{"compound": "Ba3Sc2O5Se", "space_group": "P4/mmm, #123", "method": "r2SCAN meta-GGA", "calculated direct band gap [eV]": 3.02}
{"compound": "Li2TiMoO6", "space_group": "R3", "method": "HSE06 hybrid DFT", "calculated direct band gap [eV]": 4.13}
{"compound": "BaInAlTe4", "space_group": "P4/nbm", "method": "HSE06 hybrid DFT", "calculated direct band gap [eV]": 1.84}
{"compound": "LiMgH3", "space_group": "R-3, #148", "method": "HSE06 hybrid DFT", "calculated direct band gap [eV]": 5.23}
{"compound": "zinc blende beryllium polonide", "method": "HSE06 hybrid DFT", "calculated direct band gap [eV]": 2.53, "theoretical density [g/cc]": 7.25, "E_compound − E_competing phases [meV per atom]": -152, "observed": "density 7.3 g/cm³ (sphalerite)"}
{"compound": "PbMgGe2Cl14", "space_group": "P-3, #147", "method": "HSE06 hybrid DFT", "calculated direct band gap [eV]": 2.85}
{"compound": "NaLaTe2", "space_group": "R-3m", "method": "HSE06 hybrid DFT", "calculated direct band gap [eV]": 2.81}
{"compound": "RbPbBr3", "space_group": "Cmcm", "method": "HSE06 hybrid DFT", "calculated direct band gap [eV]": 3.65}